Simulation summary

the gas-phase dissociative ionization e⁻ + RhCp(CO)(CNMe) → Rh(CO)(CNMe)⁺ + Cp + 2 e⁻ (CNMe: methyl isocyanide) was studied in r2SCAN-D4//ωB97X-D3(BJ) (remark: not checked against measurements; a ground state's spin is unsure), where its Eth (thermochemical, 0 K) equals 10.51 eV.
Within r2SCAN ΔSCF on r2SCAN+rVV10 geometries, a Si atom (bonded to 2 N and 2 C) of intact adsorbed SiMe2(NMe2)2 on clean (111) surface of iridium (surface concentration Γ = 0.98 nm⁻²) (remark: not checked against measurements) is found to have an initial-state part of the Si 2p3/2 shift (relative to Si bonded to 2 N and 2 C in gaseous SiMe2(NMe2)2, after adding the adsorbate-free surface's work function) of 3.30 eV.
Within optB88-vdW//rev-vdW-DF2, the reaction dmbd* → CH3C(CH2)C(CH2)CH2* + H* on Ru(10-15) (dmbd: 2,3-dimethylbutadiene) (remark: the same calculation in rev-vdW-DF2 missed its lab check) is found to have an Ea from the adsorbed reactant of 0.65 eV and a saddle-point energy with respect to the gaseous reactant of -2.45 eV.
Within B2GP-PLYP-D3(BJ)//ωB97X-D3(BJ), the gas-phase dissociative electron attachment e⁻ + Nb(OEt)5 → Nb(OEt)4⁻ + OEt (remark: not checked against measurements; a structure keeps a stray imaginary mode) is found to have an Eth (thermochemical, 0 K) of 3.51 eV.
Within r2SCAN + T-matrix and Boltzmann transport, N on Ge's site in zinc-blende GeSi in F-43m (ordered model, charge -1, N relaxed off the site, no free-carrier scattering) (remark: this method missed its lab check on dopants that give free carriers; the real, disordered material conducts heat much less well; its structure depends on the supercell's size) is found to have a critical defect density nc for a 10% loss of lattice thermal conductivity (LTC) at room temperature of 8.5e+17 cm^-3 and a critical defect density nc for a 50% loss of lattice thermal conductivity (LTC) at room temperature of 1.7e+19 cm^-3.
Si on Ga's site next to a vacancy of Ga in InGaZnO4 in P2/m (with its cations ordered, in its lowest form at each charge) was studied in hybrid DFT (HSE06) (remark: not checked against measurements), where its lowest eigenvalue of the elastic dipole tensor in charge state -2, with the Fermi level at the VBM (positive for lattice expansion) equals -2.6 eV, its intermediate principal double-force moment of the defect (elastic dipole, positive = expansive), charge -2, Fermi level at the top of the valence band equals 3.5 eV and its largest eigenvalue of the defect force-dipole tensor at charge -2, with the Fermi level at the valence band edge (positive when the defect expands the lattice) equals 9.0 eV.
the gas-phase dissociative electron attachment e⁻ + SiMe2(SMe) → SiMe2⁻ + SMe was studied in r2SCAN-D4//ωB97X-D3(BJ) (remark: not checked against measurements), where its Eth (thermochemical, 0 K) equals 2.27 eV.
the gas-phase dissociative ionization e⁻ + SiMe2Ph → SiMePh⁺ + CH3 + 2 e⁻ was studied in PBE0-D3(BJ)//ωB97X-D3(BJ) (remark: not checked against measurements), where its Eth (thermochemical, 0 K) equals 10.01 eV.
rock salt AlN with In on 33.3% of the cation sites (stress-free, one quasi-random Al32In16N48 cell) was studied in DFT (r2SCAN) (remark: the same calculation in r2SCAN+rVV10 missed its lab check), where its total energy difference with respect to the wurtzite phase equals 576.3 meV per formula unit.
Within RPBE at r2SCAN's lattice, interstitial hydrogen neighboring niobium incorporated on the zirconium sublattice (H_i–Nb_Zr) in m-ZrO2 (charge -1, C1 symmetry, local vibrational mode: the 3rd highest of 3) is found to have a wave number within the harmonic approximation of 946 cm⁻¹.
Within ωB97M-V//ωB97X-D3(BJ), the Ir(OH)2 + O channel of gas-phase IrO(OH)2 dissociation (remark: not checked against measurements; includes a large, rough spin-orbit shift; a ground state's spin is unsure; spin-contaminated) is found to have a 0 K bond dissociation energy of 4.60 eV.
Within r2SCAN+rVV10, TiO2 (rutile phase, 8-f.u. supercell, 1 Ti replaced with Ge) ((110) layer lattice-matched to IrO2 by in-plane strain, Cm symmetry, axes labeled as in ideal rutile with a no longer than b) (remark: this method missed its lab check; for one orientation of the dopants; the cell is polar, so this may be a frozen ferroelectric's response; r2SCAN+rVV10 missed a lab check of how strain shifts anatase's soft mode; undoped rutile TiO2 comes out much too soft) is found to have a soft-mode frequency ωs in the a direction of 113 cm⁻¹, a wavenumber of the soft transverse optical phonon polarised along b of 113 cm⁻¹, a soft-mode frequency ωs in the c direction of 62 cm⁻¹, a relative weight of the soft mode in the phonon part of the permittivity (E ∥ a) of 0.19, a ratio of the soft-mode dielectric strength to the ionic permittivity along b of 0.19 and a soft-mode fraction of the ionic dielectric constant along c of 0.56.